Calculated properties

[r2SCAN] L12 Pt3Co, Sn in dilute solid solution (remark: it replaces Co): heat of solution at saturation = 0.46 eV, change of volume = 7.8 Å³ per solute atom
[r2SCAN] AlPtCa in Pnma, Sc in dilute solid solution (remark: it replaces Ca): heat of solution at saturation = 0.28 eV, change of volume = -6.9 Å³ per solute atom
[r2SCAN] L12 Pt3Ti in Pm-3m, Al in dilute solid solution (remark: it replaces Ti): heat of solution at saturation = -0.12 eV, change of volume = -1.4 Å³ per solute atom
[r2SCAN] Al3FeSi2 in Pbcn, As in dilute solid solution (remark: it replaces Si): heat of solution at saturation = 1.21 eV, change of volume = 3.0 Å³ per solute atom